Ga3AlP4 in Amm2 by SCAN (remark: doubtful) => electron band mass 0.48 m0
BiSbSe2Te in R3m by PBE+D3(BJ) => electron band mass 0.12 m0
Ge2SeTe in Cm, monoclinic by WC (remark: doubtful) => electron band mass 0.21 m0
AlGa3Te2Se2 in Cm by PBE+D3(BJ) => electron band mass 0.14 m0
BaSrTiSnO6 in F-43m, cubic by PBEsol (remark: doubtful) => electron band mass 2.95 m0
TiSn2S6 in C2/m, monoclinic, isolated sheet, 2 layers thick by PBE+D3(BJ) => electron band mass 0.75 m0
Ga2TeSe in R3m, sheet, 2 layers by PBE+D3(BJ) => electron band mass 0.14 m0
WMo3Te6S2 in Pm, monoclinic by rev-vdW-DF2 => electron band mass 0.60 m0
r-BN, isolated sheet, 2 layers thick by LDA => electron band mass 0.50 m0
Mg3HgZn4S8 in R3m, rhombohedral by r2SCAN => electron band mass 0.20 m0
Al3InB2P2As4 in C2, monoclinic by PBE (remark: doubtful) => electron band mass 0.21 m0
Mo2S3Se in C2/m, monoclinic, isolated sheet, 2 layers thick by GLLB-SC (remark: doubtful) => electron band mass 0.64 m0
HfZrSn3S5Se5 in P3m1 by PBE+D3(BJ) => electron band mass 0.59 m0
HgZn3TeSe3 in Cm, monoclinic by r2SCAN => electron band mass 0.09 m0
ScInN2 in R-3m, rhombohedral by r2SCAN => electron band mass 0.46 m0
2H-SnS2 in P-3m1, sheet, 1 layer by PBEsol+D3(BJ) => electron band mass 0.37 m0
Al4SbAs3 in P-43m, cubic by r2SCAN => electron band mass 0.20 m0
Cd2Ti3O8 in R-3m by PBEsol => electron band mass 0.47 m0
Y3In3Al2N8 in Cm, monoclinic by LDA => electron band mass 0.45 m0
MgCdSnGeO6 in R3, rhombohedral by PBEsol => electron band mass 0.23 m0
Sb4Se3TeS2 in Cm, monoclinic by PBE+D3(BJ) => electron band mass 0.25 m0
Al7P3Sb2As2 in P1, triclinic by PBE (remark: doubtful) => electron band mass 0.33 m0
chalcopyrite CdGeP2 in I-42d, tetragonal by GLLB-SC => electron band mass 0.10 m0
MoW2Se3Te3 in Cm, monoclinic by LDA (remark: doubtful) => electron band mass 0.54 m0